| crystal | symmetry | system | method | result |
|---|---|---|---|---|
| Sr<sub>4</sub>Au<sub>6</sub>AlGa | Fmm2, #42 | - | DFT (r2SCAN) | volume 25.4 A^3/atom |
| KLa2MnO5 | Immm | spins up-up-down | DFT (r2SCAN) | magnetic moment 0.15 μ_B/atom |